First-principles data

## Fe6 Ge1 Zn1 [P4/mmm]
hybrid DFT (HSE06) results
remark: doubtful: it relaxed to a cell whose proportions differ from the given one's by over 8%
calculated E<sub>gap</sub>: 0.00 eV

## Al3 Ga1 In1 P5 [Imm2], (001) in-plane biaxial strain of +1%
hybrid DFT (HSE06) results
calculated E<sub>gap</sub>: 2.27 eV

## Co1 Fe1 Mo1 Pb1 [F-43m], lattice fixed to that of CrFeCoPb
DFT (r2SCAN) results
calculated E<sub>gap</sub>: 0.00 eV

## Al1 Cu4 Ga1 S6 [Cm], (001) biaxial strain, ε<sub>∥</sub> = +2.4%, ε<sub>⊥</sub> = 0
DFT-LDA results
calculated E<sub>gap</sub>: 0.00 eV

## O1 Ra2 Rb2 S2 [Cm]
hybrid DFT (HSE06) results
calculated E<sub>gap</sub>: 2.07 eV

## Al4 As1 Sb3 [Pmm2]
HSE12 results
calculated E<sub>gap</sub>: 1.67 eV

## Al2 Cu1 Ga1 La1 [I4mm], (001) in-plane biaxial strain of -3%
DFT (PBEsol) results
calculated E<sub>gap</sub>: 0.00 eV

## Cl6 La1 Rb3 [R-3]
hybrid DFT (HSE06) results
calculated E<sub>gap</sub>: 6.49 eV

## ScGaAl2N4 [P-42m], +0.5% biaxial strain in the (001) plane
DD-PBE0 results
calculated E<sub>gap</sub>: 4.35 eV

## B3 beryllium monosulfide, (110) in-plane biaxial strain of +1%
hybrid DFT (HSE06) results
calculated E<sub>gap</sub>: 4.11 eV
measured: unstrained BeS (F-43m): band gap = 5.5 eV

## ZrPdSn [F-43m], -1% biaxial strain in the (111) plane
SCAN0 results
calculated E<sub>gap</sub>: 1.44 eV

## Y2RhAuAl4 [Amm2]
hybrid DFT (HSE06) results
calculated E<sub>gap</sub>: 0.00 eV